HSE06 predicts that a carbon–strontium defect pair (CO–SrHf) in ferroelectric orthorhombic HfO2 (ground-state structure at each charge state q) (remark: not checked against measurements) has a relaxation volume (charge 0) of 14.1 Å³, a slope of the formation energy with tensile biaxial strain in the (001) plane (charge 0) of -162 meV/% and a slope of the formation energy with tensile strain under uniaxial stress along [100] (charge 0) of -38 meV/%.
DD-PBE0 on HSE06 geometries predicts that hafnium-site manganese (MnHf) in zircon-type HfSiO4 (charge +2, spin 5/2, about Cs symmetry, nucleus: Si with 4 O at 1.60 to 1.64 Å, 3.51 Å from the atom with the most spin) (remark: the isotropic part lacks core polarization) has an isotropic ²⁹Si hyperfine coupling a of 9.50 MHz and an axial ²⁹Si hyperfine coupling b (A∥ = a + 2b) of 0.35 MHz.
r²SCAN+rVV10 predicts that an N atom (in C2H7NSSb; bonded to 2 C and Sb; accepting an H bond from O) of the adsorbed product of the step O-Sb(NMe2)2* + H2S → O-Sb(NMe2)(SH)* + HNMe2 (earlier: Sb(NMe2)3 binds at O-H and loses NMe2 as HNMe2) on silanol-terminated SiO2 (α-cristobalite, (101) face) with 4.9 single ≡Si–OH sites per nm² (surface coverage 0.61 nm⁻²) (remark: the product may have lower forms) has a bond length N-C of 1.47 Å, a bond length N-Sb of 2.07 Å, a hydrogen-bond length from H to its acceptor (accepted from O) of 1.76 Å and a height above the adsorbate-free surface's top heavy atom of 1.9 Å.
r²SCAN+rVV10 gives antipolar orthorhombic (Pbca) ZrO2 with Sc on 12.5% of the cation sites and Mo on 6.25% of the cation sites (stress-free, one quasi-random Zr26Sc4Mo2O64 cell) (remark: not checked against measurements) a shortest edge of the pseudocubic cell of 5.015 Å, a middle edge of the pseudocubic cell of 5.066 Å and a longest edge of the pseudocubic cell of 5.243 Å.
PBEsol on r²SCAN geometries predicts that yttrium diffusing by the vacancy mechanism in W2C (space group P-31m, No. 162) (substitutional on the W site, paired with V_W) (remark: not checked against measurements; activation energies built on it missed their lab check) has a migration barrier (along [001]) of 3.40 eV, a upper bound on the migration barrier (in all three dimensions) of 3.47 eV and a top of the highest hop in which the guest moves (above the lowest guest-vacancy pair) of 1.76 eV.
PBEsol + non-self-consistent spin-orbit coupling on rescaled r²SCAN geometries gives a freestanding 2.95 nm thick membrane with (001) surface orientation, made of NbAs (space group I41md, No. 109) (20 atomic layers thick, inequivalent surfaces, Nb-terminated top covered by an ordered oxygen overlayer at 8.3 atoms nm⁻², T = 300 K, current ∥ the more conductive in-plane ⟨100⟩ axis) (remark: not checked against measurements) a ballistic conductance per width (Fermi level shifted by -0.2 eV) of 9.69 G₀/nm, a ballistic conductance per width (Fermi level shifted by -0.1 eV) of 7.76 G₀/nm, a ballistic conductance per width (Fermi level shifted by +0.1 eV) of 6.26 G₀/nm and a ballistic conductance per width (Fermi level shifted by +0.2 eV) of 7.67 G₀/nm.
rev-vdW-DF2 gives the elementary step IrH(PF3)4* → Ir(PF3)4* + H* on NH-covered Ir(111) with 5.6 preadsorbed NH per nm² (A = 1.61 nm²) (remark: the layer has a lower arrangement that the search missed; the search may have missed a lower arrangement of the layer) a Ir-H distance in the transition state (breaking bond) of 2.02 Å, a magnitude of the transition state's imaginary frequency (rigid slab) of 788 cm-1, a net Bader charge on the adsorbate in the transition state of -0.41 e and a zero-point correction to the forward barrier of -0.12 eV.
LDA on r²SCAN+rVV10 geometries predicts that a freestanding (100)-oriented cubic fluorite CeO2 (Fm-3m) film 6 cation layers thick (HF adsorbed on both faces, 1 per 29 Å² on each) (remark: not checked against measurements; sensitive to the arrangement of H) has a magnitude of the difference between its faces' vacuum levels of 0.00 eV.
harmonic transition-state theory on RPBE//rev-vdW-DF2 gives the reaction H2O* → OH* + H* on Mo(321) precovered with 3.6 N(CH3)2 per nm² (1.11 nm² cell) a log10 of the forward rate constant in s⁻¹ (200 °C) of 9.7, a log10 of the forward rate constant in s⁻¹ (300 °C) of 10.2, a log10 of the forward rate constant in s⁻¹ (400 °C) of 10.6 and a log10 of the backward rate constant in s⁻¹ (300 °C, per site at unit coverages) of -4.2.
harmonic transition-state theory on RPBE//rev-vdW-DF2 predicts that the reaction Co(CO)3(NO)* → Co(CO)2(NO)* + CO* on Si-terminated CoSi2(111) precovered with 8.1 Cl per nm² (1.12 nm² cell) (remark: the surface itself rearranges; may be too fast, as any rise to the separated fragments isn't counted) has a log10 of the reaction probability per collision from the gas (300 °C, if the layer doesn't block it) of -18.5.
harmonic transition-state theory on RPBE//rev-vdW-DF2 gives CO2* dissociation to CO* + O* on the HfN(100) surface exposing both Hf and N a log10 of the forward rate constant in s⁻¹ (200 °C) of 12.1, a log10 of the forward rate constant in s⁻¹ (300 °C) of 12.4, a log10 of the forward rate constant in s⁻¹ (400 °C) of 12.7, a log10 of the backward rate constant in s⁻¹ (300 °C, per site at unit coverages) of 8.7 and a log10 of the reaction probability per collision from the gas (300 °C) of 0.0.
HSE06 on r²SCAN geometries gives Fd-3m Ge_(1−x)O_x with x = 1.56% (6.8×10²⁰ substitutional O atoms per cm³) (periodic array of neutral dopants, at the undoped r2SCAN lattice, site symmetry mm2, no spin-orbit coupling, conduction band edge taken at L) (remark: not checked against measurements; another form is close in energy, and other methods may prefer it) an energy of the conduction valley at Γ relative to the band edge (undoped host) of -0.043 eV, a change on doping in the energy of the conduction valley at Γ relative to the band edge of -0.012 eV, an energy of the conduction valley at 0.81 of the way from Γ to X relative to the band edge (undoped host) of 0.323 eV and a change on doping in the energy of the conduction valley at 0.81 of the way from Γ to X relative to the band edge of -0.083 eV.
RPBE on rescaled r²SCAN geometries predicts that interstitial oxygen (O_i) in NiSi (space group Pnma, No. 62) (ground-state site, O source gas: O2) (remark: not checked against measurements) has a solution energy (without zero-point energy) of 0.35 eV and a solution energy (with zero-point energy from r2SCAN) of 0.38 eV.
r²SCAN-D4/SMD//B3LYP-D4 with no outer waters and a literature proton hydration energy predicts that the aqueous equilibrium [Ge(H3SiO4)2(OH)2] + H2O ⇌ [Ge(H3SiO4)2(OH)3]⁻ + H⁺ (ligand, in any protonation state: silicate) (remark: the same calculation in ωB97M-V/SMD missed its lab check; the method's mean absolute error on like measurements is 4.0 log units) has a pKa at 25 °C of 5.9.
HSE06 ΔSCF on r²SCAN+rVV10 geometries predicts that a Hf atom (in C6H18HfN3; bonded to 3 N, and to S of the surface) of the adsorbed product of the step S-H* + Hf(NMe2)4 → S-Hf(NMe2)3* + HNMe2 on Ge(100)-(2×1) slab with one SH at the same end of every dimer in a row and one H at the opposite end (surface coverage 0.78 nm⁻²) (remark: its lab check passed, but had no case like this; its calibration, in a metal, may not carry over; the product may have lower forms; less sure for a transition metal in a compound) has a core-level Hf 4f7/2 binding energy (from the vacuum level of the adsorbate-free surface, calibrated to one measured line) of 20.18 eV.
HSE06 predicts that an O vacancy near the interface of SiO2 on Si3N4 (model 2) (d = 2.2 Å from interface 1 into a-SiO2, local coordination 2 × Si) (remark: one site in one model; a metastable level; this method missed its lab check) has a transition level above valence band of amorphous Si3N4 (+2/+1) of 0.40 eV, a transition level below conduction band of amorphous Si3N4 (+2/+1) of 4.04 eV, a transition level above valence band of amorphous SiO2 (+2/+1) of 3.12 eV and a transition level below conduction band of amorphous SiO2 (+2/+1) of 4.35 eV.
LC-ωPBE-D3(BJ)/SMD//B3LYP-D4 with no outer waters predicts that the aqueous conversion of [Pt(C3H3O4)(H2O)3]⁺ (square planar, singlet, ligand bound by 1 carboxyl O, protonated at carboxyl O) to [Pt(C3H3O4)(H2O)2]⁺ (square planar, singlet, ligand bound by 2 carboxyl O, protonated at carboxyl O) (balanced by liquid water; ligand, in any protonation state: malonate) (remark: not checked against measurements) has a standard Gibbs energy change at 25 °C of 0.1 kJ/mol.
r²SCAN+rVV10 gives the reaction O-H* + GaCl3 → O-GaCl2* + HCl (first ligand exchange) on InGaZnO4 (amorphous, OH coverage 6.9 nm⁻²) (simulation cell of area 1.16 nm²) (remark: not checked against measurements; one patch of a glass that a learned potential made) a reaction energy (from the separated reactants to the separated products) of -0.88 eV, a reaction energy (from the separated reactants to the separated products, at the best site found) of -0.97 eV, a reaction energy (from the separated reactants to the adsorbed products, before desorption) of -1.31 eV and a desorption energy of the gaseous product of 0.43 eV.
ωB97X-D3(BJ) predicts that the gas-phase ligand-exchange TS for TiH2F2 + SiH4 → TiH3F + SiH3F (via the spin-singlet route) has a Ti-F distance (breaking bond) of 1.96 Å, a Ti-F Mayer bond order (breaking bond) of 0.39, a Si-H distance (breaking bond) of 1.73 Å, a Si-H Mayer bond order (breaking bond) of 0.44, a Ti-H distance (forming bond) of 1.78 Å and a Ti-H Mayer bond order (forming bond) of 0.52.
PBEsol gives the band of the antisymmetric deformation of CH3 bonded to N (4 modes per cell) at the reacting site after the step SiMe3(NMe2) → SiMe3* + NMe2* on adsorbate-free Al(111) (simulation cell of 1.1 nm²) (remark: such values missed their lab check in r2SCAN+rVV10; the product may have lower forms) a harmonic wavenumber (intensity-weighted mean) of 1413 cm-1.
optB86b-vdW on r²SCAN geometries gives Ir dissolved in TaSi2 (space group P6222, No. 180) (chemical potentials bounded by the elemental phases or spontaneous vacancy formation, competing compounds not considered) (remark: not checked against measurements) an equilibrium activation energy of diffusion as an interstitial, from its most stable site (Ta-rich) of 4.28 eV and an equilibrium activation energy of diffusion as an interstitial, from its most stable site (Si-rich) of 4.55 eV.
PBEsol predicts that a (111) MgO/ZnO superlattice in the rock-salt structure (2/2 cation-layer stacking, stress-free) (remark: not checked against measurements) has an energy relative to 0.5 rock-salt MgO + 0.5 wurtzite ZnO of 109.6 meV per formula unit.
rev-vdW-DF2 predicts that CH3OH on the (101) face of Al/Cu-terminated θ-CuAl2 (remark: this method missed its lab check on binding energies) has a harmonic free energy of adsorption at 10 Pa (200 °C) of 0.44 eV, a harmonic free energy of adsorption at 10 Pa (300 °C) of 0.67 eV and a harmonic free energy of adsorption at 10 Pa (400 °C) of 0.90 eV.
LAK on r²SCAN geometries gives an O atom (bonded to 3 In and 1 Ga; 3.36 Å from the defect) at an O vacancy holding one H (charge -1; as H on metal; the missing O was bonded to 2 In and 2 Zn; nearest metals In at 1.7 Å, In at 2.1 Å, Zn at 2.3 Å, Zn at 2.3 Å and In at 3.2 Å) in amorphous In-Ga-Zn oxide (In:Ga:Zn = 4:2:3) (remark: such values missed their lab check; a learned potential made the glass; metals trap two of the electrons, and in HSE06 such forms are almost never as stable as charge +1) a quadrupole coupling C_Q of ¹⁷O of 2.15 MHz.
HSE06 gives O on N's site next to Sc on Al's site in wurtzite AlN (space group P63mc) (charge 0, spin 1/2, about C1 symmetry, nucleus: N with 4 Al at 1.87 to 1.90 Å, 3.6 Å from the atom with the most spin) a net p spin on the atom (in its PAW sphere) of 0.020 electrons.
HISS gives P on C's site next to interstitial H in 4H-SiC (space group P63mc) (on the quasi-cubic site of C, net spin 0 μB at charge +2 and 1 μB at charge +1, in a metastable form at charge +1) (remark: one charge is never the lowest (negative U); it has rearranged away from the named sites; the pair isn't bound at some charges; this method missed its lab check) a transition level above valence band (+2/+1) of 3.08 eV and a transition level below conduction band (+2/+1) of 0.61 eV.
ωB97M-V/SMD//B3LYP-D4 with 12 explicit outer waters predicts that [Ag(C3H2O4)2]³⁻ dissolved in water (linear, singlet, ligand bound by 2 carboxyl O; ligand, in any protonation state: malonate) has a total intrinsic atomic orbital charge on the outer waters of -0.89 e.
HSE06 gives a fluorine–titanium defect pair (FO–TiHf) in ordered Hf0.5Zr0.5O2 (space group Pc, No. 7) (polar orthorhombic phase, Hf and Zr in alternate (001) planes, charge -1, spin 1, on the O site with 2 Hf and 1 Zr at a mean 2.11 Å, about C1 symmetry, nucleus: O with 1 Hf at 2.10 Å, 2 Zr at 2.13 to 2.18 Å and 1 Ti at 2.20 Å, 2.2 Å from the atom with the most spin) an isotropic ¹⁷O hyperfine coupling a of 1.29 MHz, an axial ¹⁷O hyperfine coupling b (A∥ = a + 2b) of -1.12 MHz, a net spin on the atom (in its Voronoi cell) of 0.037 electrons and a net p spin on the atom (in its PAW sphere) of 0.004 electrons.
HSE06 gives a missing Ge atom close to the GeO2/Ge(001) heterointerface (Ge side of interface 1, 2.1 Å in, site bound to 4 Ge) (remark: one site in one model; one charge is only metastable; the defect moves or rebonds away from this site; includes a wider rearrangement of the stack; not converged with the cell's size; this method missed its lab check; includes rebonding) a vertical level above valence band of Ge (charge -3 to -2) of 0.80 eV, a relaxation energy after the vertical transition (charge -3 to -2) of 0.80 eV and a mass-weighted displacement ΔQ between the charge states (-2/-3) of 37.0 amu^½ Å.
PBEsol ΔSCF on r²SCAN+rVV10 geometries predicts that a Zr atom (in C9H17N2Zr; bonded to 2 N and 5 C, and to O of the surface) of the adsorbed product of the step O-H* + ZrCp(NMe2)3 → O-Zr(C5H5)(NMe2)2* + HNMe2 on (0001) face of alpha-phase Al2O3, hydroxylated to 5.1 terminally bound and 5.1 bridge-bonded OH per nm² (surface coverage 0.73 nm⁻²) (remark: its lab check passed, but had no case like this; its calibration, in a metal, may not carry over; the product may have lower forms; less sure for a transition metal in a compound) has a core-level Zr 3d5/2 binding energy (from the vacuum level of the adsorbate-free surface, calibrated to one measured line) of 186.53 eV.
binary-encounter-Bethe (BEB) theory on Hartree-Fock orbitals with an ωB97M-V threshold predicts that gaseous ZrH(iPr)3 (name: hydridotriisopropylzirconium) (remark: not checked against measurements) has a peak total electron-impact ionization cross section of 30.0 Å² and an electron energy at the peak of the ionization cross section of 72 eV.
r2SCAN gives an O atom (bonded to 3 Ga; 3.00 Å from the defect) at an O vacancy holding two H (charge +2; as one H on metal and a hydroxyl; the missing O was bonded to 3 Ga; nearest metals Ga at 1.9 Å, Ga at 2.2 Å, Ga at 2.3 Å, In at 3.5 Å and Ga at 3.7 Å) in amorphous InGaO_x (In/Ga = 1/5) (remark: not checked against measurements; a learned potential made the glass; without the cell's charged background, about 0.2 eV higher per unit of positive charge; with the core hole its sign may differ) an initial-state O 1s binding-energy shift (relative to its element's mean in the defect-free film) of 0.18 eV and an initial-state O 1s binding-energy shift (relative to the same atom without the defect) of 0.03 eV.